Calculated properties

LDA on r2SCAN+rVV10 geometries run on a free-standing (-111) film of 6 cation layers cut from monoclinic (P21/c) ZrO2, bare, doped with 1 Sr for Zr and 1 O vacancy per 44 Å² cell, dopants in the second cation layer (remark: the same calculation in r2SCAN+rVV10 missed its lab check; includes a move of the O vacancy to the surface) finished: segregation energy relative to the film centre, negative if favourable = -0.959 eV per Sr
PBEsol on r2SCAN+rVV10 geometries run on (100) slab in vacuum with 7 cation layers cleaved from bulk rock-salt MgO (space group Fm-3m), 3x3 cell, bare film, Sr-doped at 1 Mg sites, cell area 79 Å², dopants in the 2nd cation layer (remark: the same calculation in r2SCAN+rVV10 missed its lab check) finished: segregation energy relative to the film centre, negative if favourable = -0.112 eV per Sr